Simulation summary

Si dangling bond with two N and one O back bonds near the Si(001)/Si₄O₅N₂ interface (1.9 Å into the amorphous Si4O5N2 from interface 1, total charge 0, reaction: Si-H + H2S → Si-SH + H2) was studied in RPBE (remark: one path at one site in one model; an end point may not be fully relaxed; not checked against measurements), where its reactant-state energy measured from the neutral passivated site and a gas-phase H₂S molecule at infinite separation equals 0.60 eV and its transition-state energy relative to the isolated neutral passivated site and gas-phase H₂S equals 2.76 eV.